formula & symmetry & case & functional & remark & result \\
\hline
hydroxylated α-Al2O3(0001) (15.3 bridging OH/nm²) & - & band of the C-H stretch of CH bonded to two C and Ru (the lower in wavenumber of 2 such; 3 modes per cell) at the reacting site after the step Ru(chd)(CO)3 → Ru(chd)(CO)2* + CO (chd = 1,3-cyclohexadiene), in-plane cell area of 1.4 nm² & r2SCAN+rVV10 & such values missed their lab check in r2SCAN+rVV10; the product may have lower forms & harmonic band position averaged over modes with intensities as weights 3112 cm-1; anharmonic wavenumber estimated from a Morse potential 2982 cm-1; harmonic wavenumber after deuteration (H → D) 2294 cm-1 \\
β-Si3N4(0001) with NH2 and NH coverages of 6.0 and 6.0 nm⁻² & - & band of the antisymmetric Si-N stretch of NH bonded to two Si (mixed with the bend of CH bonded to two C and Ru; one mode per cell) at the reacting site after the step Ru(chd)(CO)3 → Ru(chd)(CO)2* + CO (chd = 1,3-cyclohexadiene), in-plane cell area of 1.5 nm² & r2SCAN+rVV10 & such values missed their lab check in r2SCAN+rVV10; the product may have lower forms & band position (harmonic approximation) 925 cm-1 \\
hydroxylated α-cristobalite SiO2(101) (single silanols, 4.9 OH/nm²) & - & band of the Si-O stretch of OH bonded to Si (mixed with the bend of OH bonded to Si; motion of the slab's own bonds; 5 modes per cell) at the reacting site before the step O-SiMe3* + MoO2Cl2 → O-MoO2Cl* + SiMe3Cl (earlier: SiMe3(NMe2) binds at O-H and loses NMe2 as HNMe2), in-plane cell area of 1.6 nm² & r2SCAN+rVV10 & such values missed their lab check in r2SCAN+rVV10 & harmonic band position averaged over modes with intensities as weights 920 cm-1; harmonic wavenumber after deuteration (H → D) 902 cm-1 \\
amorphous HfO2 with 6.7 OH/nm² & - & band of the umbrella of CH3 bonded to Si (3 modes per cell) at the reacting site after the step O-H* + SiMe3(NMe2) → O-SiMe3* + HNMe2, in-plane cell area of 1.2 nm² & DFT-PBEsol & such values missed their lab check in r2SCAN+rVV10; one small patch, and a learned potential made the glass; the product may have lower forms & harmonic band position averaged over modes with intensities as weights 1205 cm-1 \\
bare Mo(110) & - & band of the C-C stretch of CH bonded to two C and Mo (mixed with the C-C stretch of CH bonded to two C and two Mo; bend of CH bonded to two C and two Mo; one mode per cell) at the reacting site after the step RuCp2 → Ru(C5H5)* + C5H5*, 1.1 nm² cell & DFT-PBEsol & such values missed their lab check in r2SCAN+rVV10; the product may have lower forms & band position (harmonic approximation) 974 cm-1 \\
otherwise H-terminated Si(110) & - & band of the antisymmetric C-H stretch of CH3 bonded to Si (2 modes per cell) at the reacting site after the step SiH3CH3(g) → SiH3* + CH3* (at two bonded surface atoms (bare Si and bare Si)), in-plane cell area of 1.3 nm² & r2SCAN+rVV10 & the product may have lower forms & harmonic band position averaged over modes with intensities as weights 3116 cm-1; anharmonic wavenumber estimated from a Morse potential 2987 cm-1; harmonic wavenumber after deuteration (H → D) 2305 cm-1 \\
GaN & - & B_{Ga}-Li_{Ga} associate, charge -2, C1 symmetry, local vibrational mode: the highest of 8 found about its light atoms, mainly a stretch of N-B & PBEsol at r2SCAN's lattice & further local modes may be missing & harmonic wavenumber ν̃ 850 cm-1 \\
4H-SiC & - & Mg dopant on a Si site next to a vanadium dopant on a Si site, 4H polytype, charge -2, C1 symmetry, local vibrational mode: the 3rd highest of 4, mostly of atoms other than the defect's Mg, in a phonon gap & PBEsol at r2SCAN's lattice & its lab check passed, but had no case like this & harmonic wavenumber ν̃ 685 cm-1 \\
2H-WSe2 & P63/mmc & O on Se's site next to interstitial H, 2H polytype, at the measured lattice, charge 0, C3v symmetry, local vibrational mode: the 4th highest of 4, 2-fold degenerate & DFT-r2SCAN & a nearby empty level may soften the modes too much & harmonic wavenumber ν̃ 354 cm-1; harmonic wavenumber with deuterium substituted for the hydrogen atom of the defect 326 cm-1; harmonic vibrational frequency with ¹⁸O substituted for ¹⁶O at the defect O atom 338 cm-1 \\
amorphous InGaZnO4 with 6.9 OH/nm² & - & band of the umbrella of SiH3 bonded to O (mixed with the antisymmetric deformation of SiH3 bonded to O; one mode per cell) at the reacting site before the step O-SiH3* + H2O → O-SiH2(OH)* + H2 (earlier: SiH3(NiPr2) binds at O-H and loses NiPr2 as HNiPr2), in-plane cell area of 1.2 nm² & r2SCAN+rVV10 & such values missed their lab check in r2SCAN+rVV10; one small patch, and a learned potential made the glass & band position (harmonic approximation) 978 cm-1; harmonic wavenumber after deuteration (H → D) 710 cm-1 \\
A-La2O3 & - & Al_{La}-N_{O} associate, charge +2, at a 4-fold site of O, C1 symmetry, local vibrational mode: the 3rd highest of 5, mainly a stretch of O-Al & RPBE at r2SCAN's lattice & its lab check passed, but had no case like this & harmonic wavenumber ν̃ 668 cm-1 \\
Ge(100)-(2×1), with one OH and one H on each dimer, and every OH on the same side of the row & - & band of the rock of CH3 bonded to N (mixed with the antisymmetric N-C stretch of CH3 bonded to N; the 3rd highest in wavenumber of 3 such; 6 modes per cell) at the reacting site after the step O-H* + Hf(NMe2)4 → O-Hf(NMe2)3* + HNMe2, 1.3 nm² cell & r2SCAN+rVV10 & the product may have lower forms & harmonic band position averaged over modes with intensities as weights 1081 cm-1; harmonic wavenumber after deuteration (H → D) 836 cm-1 \\